Simulation summary

## AlAsO4 in C2221
HSEsol results
calculated band gap: 6.13 eV

## BeTe in F-43m, +2.4% uniaxial strain along [110], other dimensions held
GAM results
reciprocal of the direction-averaged inverse hole effective mass: 0.291 m_0
energy relative to the unstrained structure: 4.075 meV atom⁻¹
tension-positive uniaxial stress: 2.338 GPa

## Pt2Pd3Ni3 in Pmmm
PBEsol results
magnetic moment per atom: 0.44 Bohr magnetons per atom

## MgMnCu2N in P4/mmm
TPSS results
mean density of states in a window of roughly ±0.4 eV centred on EF: 0.361 states/eV per atom
largest atomic spin magnetic moment: 2.616 μB

## Ba2HfBiO6 in R-3
SevenNet-l3i5 (machine-learned potential) results
formation enthalpy: -2.55 eV atom⁻¹

## HfZr2Pt4As4 in I-42m
PBEsol results
cell volume per atom: 20.4 Å^3/atom

## Co2AuSn4 in R-3m, under an applied pressure of 2.5 GPa
PBEsol+DMFT results
long-time d-shell moment in the paramagnet (maximum over sites): 0.120 μB
largest instantaneous d-shell magnetic moment: 1.336 μB
mass enhancement m*/m: 1.258

## Sr5V5O14 in P-3m1
r2SCAN results
magnetic moment per atom: 0.21 Bohr magnetons per atom

## Na2I3BrF2 in I4mm
r2SCAN+D3(BJ) results
calculated band gap: 1.04 eV

## B2NAs in Cm
HLE17 results
mean density of states in a window of roughly ±0.4 eV centred on EF: 0.150 states/eV per atom

## ordered Mg0.25Cd0.75S in R3m
PBEsol results
cell volume per atom: 24.2 Å^3/atom

## BaNiF6 in R-3m, (0001) plane strained biaxially by +4.5%
LDA results
reciprocal of the direction-averaged inverse hole effective mass: 5.715 m_0
energy relative to the unstrained structure: 20.89 meV atom⁻¹
mean in-plane stress (negative in compression): 5.083 GPa

## ordered H3In0.5Ga0.5NF3 in Cm, (001) plane strained biaxially by +1%
LDA results
remark: doubtful
reciprocal of the direction-averaged inverse hole effective mass: 4.677 m_0

## Ti4Mo3 in Cm, (010) plane strained biaxially by +1%
HSE12 results
mean density of states in a window of roughly ±0.2 eV centred on EF: 0.684 states/eV per atom

## ordered CoNiGe0.5Si0.5 in P4mm
HSE06 results
remark: doubtful
cell volume per atom: 12.2 Å^3/atom

## TeF6 in Im-3m, under an applied pressure of 6 GPa
MN15-L results
calculated band gap: 6.46 eV

## SrLi6F8 in R-3
HSE06 results
calculated lowest direct bandgap: 9.835 eV

## ZrGa2-type TiAl2, (100) plane strained biaxially by +2.25%
PBEsol results
mean density of states in a window of roughly ±0.2 eV centred on EF: 0.437 states/eV per atom
energy relative to the unstrained structure: 10.55 meV atom⁻¹
mean in-plane stress (negative in compression): 4.646 GPa

## Pd5Al3 in Cmmm
PBEsol results
mean density of states in a window of roughly ±0.2 eV centred on EF: 0.344 states/eV per atom

## LaCu5 in F-43m
PBEsol results
mean density of states in a window of roughly ±0.2 eV centred on EF: 0.491 states/eV per atom
Voigt–Reuss–Hill shear modulus: 32.34 GPa
isotropic Young's modulus in the Voigt–Reuss–Hill (VRH) scheme: 88.64 GPa
elastic stiffness constant C11: 159.2 GPa
elastic stiffness constant C12: 91.61 GPa
elastic stiffness constant C44: 31.39 GPa

## Ni3Pb in Pm-3m, fixed Pd3Pb cell
r2SCAN results
largest atomic spin magnetic moment: 0.613 μB

## La2Pd2Au3 in C2/m
PBEsol results
cell volume per atom: 20.9 Å^3/atom

## NaZnAsO4 in I-4
r2SCAN results
cell volume per atom: 14.2 Å^3/atom

## In2BAl2P5 in I-4m2
HSE06 results
calculated band gap: 1.40 eV